Simulation summary

At the CCSD(T)//ωB97X-D3(BJ) level, the gas-phase dissociative electron attachment e⁻ + PdCp(NH2) → Pd(NH2)⁻ + Cp (remark: not checked against measurements; some of this molecule's thresholds have a large triples correction) shows a thermodynamic threshold energy at 0 K of 1.24 eV.

At the B2GP-PLYP-D3(BJ)//ωB97X-D3(BJ) level, the gas-phase dissociative ionization e⁻ + La(NH2)(NEtMe)2 → La(NH2)(NEtMe)⁺ + NEtMe + 2 e⁻ (remark: not checked against measurements) shows a thermodynamic threshold energy at 0 K of 8.16 eV.

According to B2GP-PLYP-D3(BJ)//ωB97X-D3(BJ), the TiCl3(py)⁺ + Cl + 2 e⁻ channel of gas-phase electron-impact ionization of TiCl4(py) (py: pyridine) (remark: not checked against measurements) has a thermodynamic threshold energy at 0 K of 9.90 eV.

According to CCSD(T)//ωB97X-D3(BJ), the gas-phase dissociative electron attachment e⁻ + B(CH2SiMe3)Cl2 → B(CH2SiMe3)Cl + Cl⁻ (remark: not checked against measurements) has a thermodynamic threshold energy at 0 K of 1.68 eV.

At the CCSD(T)//ωB97X-D3(BJ) level, the gas-phase dissociative ionization e⁻ + Nb(OEt)2 → Nb(OEt) + OEt⁺ (rearranged) + 2 e⁻ (remark: not checked against measurements) shows a thermodynamic threshold energy at 0 K of 11.70 eV.

At the PBE0-D3(BJ)//ωB97X-D3(BJ) level, the gas-phase dissociative ionization e⁻ + PtCp2 → PtCp⁺ + Cp + 2 e⁻ (remark: not checked against measurements; a ground state's spin is unsure) shows a thermodynamic threshold energy at 0 K of 10.50 eV.

At the ωB97M-V//ωB97X-D3(BJ) level, the gas-phase dissociative electron attachment e⁻ + ScCl3(SMe2) → ScCl2(SMe2)⁻ (as loosely held pieces) + Cl (remark: not checked against measurements) shows a thermodynamic threshold energy at 0 K of 4.67 eV.

At the PBE0-D3(BJ)//ωB97X-D3(BJ) level, the gas-phase dissociative ionization e⁻ + VEt4 → VEt3⁺ (rearranged) + C2H5 + 2 e⁻ (remark: not checked against measurements) shows a thermodynamic threshold energy at 0 K of 8.14 eV.

At the ωB97M-V//ωB97X-D3(BJ) level, the gas-phase dissociative electron attachment e⁻ + GaMe2(hmds) → GaMe(hmds) + CH3⁻ (hmds: bis(trimethylsilyl)amido) (remark: not checked against measurements) shows a thermodynamic threshold energy at 0 K of 3.18 eV.

According to PBE0-D3(BJ)//ωB97X-D3(BJ), the gas-phase dissociative electron attachment e⁻ + SiCl3(iPr-amd) → SiCl2(iPr-amd) + Cl⁻ (iPr-amd: N,N'-diisopropylacetamidinato) (remark: not checked against measurements) has a thermodynamic threshold energy at 0 K of 0.89 eV.

At the PBE0-D3(BJ)//ωB97X-D3(BJ) level, the gas-phase ion-pair formation e⁻ + GaCl2(iPr-amd) → GaCl(iPr-amd)⁺ + Cl⁻ + e⁻ (iPr-amd: N,N'-diisopropylacetamidinato) (remark: not checked against measurements) shows a thermodynamic threshold energy at 0 K of 6.85 eV.

At the ωB97M-V//ωB97X-D3(BJ) level, the gas-phase dissociative electron attachment e⁻ + Mg(EtCp)(OH) → Mg(OH)⁻ + EtCp (remark: not checked against measurements) shows a thermodynamic threshold energy at 0 K of 2.30 eV.

According to ωB97M-V//ωB97X-D3(BJ), the gas-phase ion-pair formation e⁻ + P(NH2)(OtBu)2 → P(OtBu)2⁺ + NH2⁻ + e⁻ (remark: not checked against measurements) has a thermodynamic threshold energy at 0 K of 8.69 eV.

At the r2SCAN-D4//ωB97X-D3(BJ) level, the gas-phase dissociative ionization e⁻ + La(OH)(OEt)2 → La(OH)(OEt)⁺ + OEt + 2 e⁻ (remark: not checked against measurements; a structure keeps a stray imaginary mode) shows a thermodynamic threshold energy at 0 K of 9.19 eV.

According to r2SCAN-D4//ωB97X-D3(BJ), the gas-phase dissociative ionization e⁻ + YH(tBu)2 → Y(tBu)2 + H⁺ + 2 e⁻ (remark: not checked against measurements) has a thermodynamic threshold energy at 0 K of 16.54 eV.

According to ωB97M-V//ωB97X-D3(BJ), the gas-phase ion-pair formation e⁻ + Ti(NMe2)3(OSiH3) → Ti(NMe2)2(OSiH3)⁻ + NMe2⁺ (rearranged) + e⁻ (remark: not checked against measurements; a ground state's spin is unsure) has a thermodynamic threshold energy at 0 K of 8.69 eV.

At the r2SCAN-D4//ωB97X-D3(BJ) level, the gas-phase dissociative ionization e⁻ + La(NEtMe)2(OH) → La(NEtMe)(OH) + NEtMe⁺ (rearranged) + 2 e⁻ (remark: not checked against measurements) shows a thermodynamic threshold energy at 0 K of 8.47 eV.

At the CCSD(T)//ωB97X-D3(BJ) level, the gas-phase dissociative electron attachment e⁻ + BCl2(OSiMe3) → BCl2⁻ + OSiMe3 (remark: not checked against measurements) shows a thermodynamic threshold energy at 0 K of 5.13 eV.

At the PBE0-D3(BJ)//ωB97X-D3(BJ) level, the gas-phase ion-pair formation e⁻ + Co(MeCp)(C4H6) → Co(C4H6)⁺ + MeCp⁻ + e⁻ (ligand: butadiene) (remark: not checked against measurements) shows a thermodynamic threshold energy at 0 K of 8.48 eV.

According to r2SCAN-D4//ωB97X-D3(BJ), the gas-phase dissociative electron attachment e⁻ + Pt(MeCp)Me2(NH2) → PtMe2(NH2) + MeCp⁻ (remark: not checked against measurements) has a thermodynamic threshold energy at 0 K of 0.85 eV.

At the ωB97M-V//ωB97X-D3(BJ) level, the gas-phase ion-pair formation e⁻ + SbMe2(OSiMe3) → SbMe(OSiMe3)⁺ + CH3⁻ + e⁻ (remark: not checked against measurements) shows a thermodynamic threshold energy at 0 K of 9.54 eV.

According to PBE0-D3(BJ)//ωB97X-D3(BJ), the gas-phase dissociative ionization e⁻ + Zr(NHMe)(NMe2)3 → Zr(NMe2)3⁺ + NHMe + 2 e⁻ (remark: not checked against measurements) has a thermodynamic threshold energy at 0 K of 8.98 eV.

At the r2SCAN-D4//ωB97X-D3(BJ) level, the gas-phase dissociative ionization e⁻ + Si(NMe2)2(OiPr) → Si(NMe2)(OiPr) + NMe2⁺ (rearranged) + 2 e⁻ (remark: not checked against measurements) shows a thermodynamic threshold energy at 0 K of 7.90 eV.

According to PBE0-D3(BJ)//ωB97X-D3(BJ), the gas-phase dissociative electron attachment e⁻ + Ti(tBu)(OMe)3 → Ti(tBu)(OMe)2⁻ (rearranged) + OCH3 (remark: not checked against measurements; a ground state's spin is unsure) has a thermodynamic threshold energy at 0 K of 3.99 eV.